First-principles data

a 6-atom Sn cluster on hydroxylated α-Al2O3(0001), with 15.3 bridging OH per nm², unreacted with the surface / r2SCAN+rVV10 (remark: this method missed its lab check; the flat form isn't level) / energy of the heaped or upright form less the flat-lying form: -0.96 eV
In_3 on single-layer MoS2, unreacted with the surface / r2SCAN+rVV10 (remark: this method missed its lab check; the heaped form may be barely stable, or a saddle) / energy of the heaped or upright form less the flat-lying form: 0.51 eV
a 6-atom Nb cluster on Ru(0001), unreacted with the surface / r2SCAN+rVV10 (remark: this method missed its lab check; a larger cell may hold a lower, longer shape) / energy of the heaped or upright form less the flat-lying form: 1.66 eV
a 3-atom Au cluster on α-cristobalite SiO2(101) with 4.9 single silanols per nm², unreacted with the surface / rev-vdW-DF2 (remark: the same calculation in r2SCAN+rVV10 missed its lab check; the flat form isn't level) / energy of the heaped or upright form less the flat-lying form: -0.10 eV
3-atom Cu cluster on TiN(111), with a full layer of O in the places of the next N, and H on one O in three, unreacted with the surface / r2SCAN+rVV10 (remark: this method missed its lab check; an idealized termination) / energy of the heaped or upright form less the flat-lying form: -0.85 eV
a 4-atom Mo cluster on Si(111), with one CH3 on each top Si atom, unreacted with the surface / HSE06+D3(BJ)//r2SCAN+rVV10 (remark: the same calculation in r2SCAN+rVV10 missed its lab check; may include a change of the surface itself; rests on an intact structure that is metastable against reacting with the surface) / energy of the heaped or upright form less the flat-lying form: -0.21 eV